Calculated properties

Crystal; Space group; System; Functional; Remark; Result
rhombohedral Ba2CoGa; R3m; -; DFT-LDA; -; density of states within about 0.2 eV of the Fermi level 1.101 states/eV per atom
tetragonal Cu2HgPbS4; I-42m; biaxially strained by +2% in the (001) plane; r2SCAN+rVV10; -; "density of states within about 0.2 eV of the Fermi level 0.227 states/eV per atom; energy relative to the unstrained cell 2.915 meV/atom; mean in-plane stress, positive in tension 1.075 GPa"
SrCaPtAl; R3m; -; hybrid DFT (HSE06); -; "density of states within about 0.2 eV of the Fermi level 0.596 states/eV per atom; mean Fermi velocity 5.531 10⁵ m/s"
ZrSi2; Cmcm; -; DFT-LDA; -; density of states within about 0.2 eV of the Fermi level 0.250 states/eV per atom
trigonal Sn3Ge4C; P3m1; -; PBEsol+D3(BJ); -; density of states within about 0.2 eV of the Fermi level 0.116 states/eV per atom
Pd3Zn; Pm-3m; +1.5% biaxial strain in the (001) plane; HSE12; -; "density of states within about 0.2 eV of the Fermi level 0.606 states/eV per atom; mean Fermi velocity 5.206 10⁵ m/s; energy relative to the unstrained cell -3.231 meV/atom; mean in-plane stress, positive in tension -0.880 GPa"
tetragonal Zr3ScAg4; I4mm; -; DFT (PBEsol); -; "density of states within about 0.2 eV of the Fermi level 0.624 states/eV per atom; shear modulus (Hill average) 50.57 GPa; Young's modulus (Hill average) 131.8 GPa; elastic constant C11 191.1 GPa; elastic constant C12 50.59 GPa; elastic constant C13 92.96 GPa"
monoclinic Ba2MgIn3; Cm; -; hybrid DFT (HSE06); -; density of states within about 0.2 eV of the Fermi level 0.415 states/eV per atom
tetragonal Lu2Zr2Ag; I4/mmm; in the unit cell of Sc2Zr2Ag; r2SCAN+SOC; -; density of states within about 0.2 eV of the Fermi level 1.087 states/eV per atom
tetragonal uranium nitride bromide; P4/nmm; -; PBEsol+SOC; doubtful; density of states within about 0.2 eV of the Fermi level 1.214 states/eV per atom
rhombohedral TiMo2Si2C5; R3m; biaxially strained by -1% in the (0001) plane; hybrid DFT (HSE06); -; "density of states within about 0.2 eV of the Fermi level 0.346 states/eV per atom; energy relative to the unstrained cell 3.079 meV/atom; mean in-plane stress, positive in tension -4.165 GPa"
hexagonal AgInSn; P63mc; -; hybrid DFT (HSE06); -; density of states within about 0.2 eV of the Fermi level 0.412 states/eV per atom
NbWCuAl3; R3m; -; MN15-L; -; density of states within about 0.2 eV of the Fermi level 0.281 states/eV per atom
HfWGeSi3; P4mm; -; r2SCAN+SOC; -; density of states within about 0.2 eV of the Fermi level 0.246 states/eV per atom
tetragonal HfTiMoNi; P4mm; -; r2SCAN+SOC; -; density of states within about 0.2 eV of the Fermi level 0.839 states/eV per atom
orthorhombic Nb2NiSi2; Immm; -; DFT (PBEsol); -; "density of states within about 0.2 eV of the Fermi level 0.295 states/eV per atom; shear modulus (Hill average) 134.1 GPa; Young's modulus (Hill average) 333.1 GPa; Poisson's ratio (Hill average) 0.242; longitudinal speed of sound in a polycrystal 7.428 km/s; transverse speed of sound in a polycrystal 4.331 km/s"